DFT results

P-type carriers in Nd₂O₂(O₂) in C2/m, #12 was studied in r2SCAN+SOC, where its (PF/τ)_max (300 K) equals 24 ×10¹⁰ W/(m K² s), its (PF/τ)_max (600 K) equals 42 ×10¹⁰ W/(m K² s) and its (PF/τ)_max (900 K) equals 47 ×10¹⁰ W/(m K² s).

Within r2SCAN+SOC, p-type carriers in BaZnTe₂O₇ in Ama2, #40 is found to have a (PF/τ)_max (300 K) of 14 ×10¹⁰ W/(m K² s), a (PF/τ)_max (600 K) of 26 ×10¹⁰ W/(m K² s) and a (PF/τ)_max (900 K) of 32 ×10¹⁰ W/(m K² s).

Within r2SCAN+rVV10, chalcopyrite AgInTe₂ is found to have a constant-volume specific heat capacity at 298 K of 0.203 J/g·K.

Within r2SCAN+U, tavorite LiFe(PO₄)(OH) is found to have a convex hull distance ΔE_hull of 0.0 meV/atom and a ρ of 3.31 g/cm³. Experiment gives it a density of 3.33 g/cm³ (tavorite, calculated from X-ray cell).

CsDyCdSe3 in Cmcm was studied in r2SCAN and r2SCAN+rVV10, where its highest polar LO phonon frequency equals 222 cm^-1.

Within r2SCAN+rVV10, RhGeTe₃ in R3̄, #148 (T = 300 K) is found to have a 50% quantile of the κL-weighted phonon frequency distribution for a 100 nm grain size of 43 cm^-1 and a 90% quantile of the κL-weighted phonon frequency distribution for a 100 nm grain size of 83 cm^-1.

Zn₃TeSe₂ in Cc, #9 was studied in r2SCAN and r2SCAN+rVV10, where its static εr equals 10.

Within r2SCAN, ScZr₂ in Cmcm, #63 is found to have an rms displacement of Sc along the a axis at 298 K of 0.090 angstrom, a √⟨u_b²⟩ of Sc at 298 K of 0.085 angstrom, a root-mean-square displacement of scandium along the c axis at 298 K of 0.091 angstrom, an rms displacement of Zr along the a axis at 298 K of 0.082 angstrom, a √⟨u_b²⟩ of Zr at 298 K of 0.082 angstrom and a root-mean-square displacement of zirconium along the c axis at 298 K of 0.080 angstrom.

AgCd₂GaS₄ in I4̄2m, #121 was studied in r2SCAN, where its static εr equals 9.

YAg₃Te₃ in R3̄, #148 was studied in r2SCAN and r2SCAN+rVV10, where its static εr equals 17.

Within r2SCAN+U, Y2NiCoO6 in P21/c is found to have a root-mean-square displacement of Y along one axis at 0 K of 0.035 angstrom, a root-mean-square displacement of Ni along one axis at 0 K of 0.037 angstrom, a root-mean-square displacement of Co along one axis at 0 K of 0.033 angstrom and a root-mean-square displacement of O along one axis at 0 K of 0.054 angstrom.

Within HSE06+SOC, n-type carriers in LiMg(NH₃)₂(BH₄)₃ in P6₃/m, #176 is found to have a (PF/τ)_max (300 K) of 5.5 ×10¹⁰ W/(m K² s), a (PF/τ)_max (600 K) of 14 ×10¹⁰ W/(m K² s) and a (PF/τ)_max (900 K) of 19 ×10¹⁰ W/(m K² s).

Within r2SCAN, CaSO₄ in P6₄22, #181 (T = 600 K) is found to have an a-axis phonon thermal conductivity κph of 1.3 W m-1 K-1, a lattice thermal conductivity along the b axis of 1.3 W m-1 K-1 and a κ_lat (c axis) of 1.9 W m-1 K-1.

Within r2SCAN+SOC, orthorhombic Zr₃N₄ is found to have a σ/τ (undoped, 900 K) of 0.0015 ×10¹⁸ per Ω m s.

BiSnBS4 in P21 was studied in r2SCAN+rVV10 and r2SCAN, where its elastic tensor component C44 equals 5.9 GPa, its elastic tensor component C55 equals 13.4 GPa, its elastic tensor component C66 equals 10.8 GPa, its elastic tensor component C15 equals -4.8 GPa, its elastic tensor component C25 equals -1.9 GPa and its elastic tensor component C35 equals 4.7 GPa.

Nd₃Si₂O₈Cl in C2/c, #15 was studied in r2SCAN, where its rms displacement of O along the a axis at 298 K equals 0.092 angstrom, its √⟨u_b²⟩ of O at 298 K equals 0.083 angstrom, its root-mean-square displacement of oxygen along the c axis at 298 K equals 0.081 angstrom, its rms displacement of Cl along the a axis at 298 K equals 0.096 angstrom, its √⟨u_b²⟩ of Cl at 298 K equals 0.100 angstrom and its root-mean-square displacement of chlorine along the c axis at 298 K equals 0.230 angstrom.